First-principles data

With GFN1-xTB (tight binding), we obtain for 3C-SiC (space group #216) a relative energy E$_{rel}$ vs. the P63mc (form 1) polymorph of -10.70 meV atom⁻¹.
With PBEsol, we obtain for 4H-ZnS (space group #186) (relaxed from P63mc polymorph 2) a relative energy E$_{rel}$ vs. the P63mc (form 1) polymorph of 0.40 meV atom⁻¹.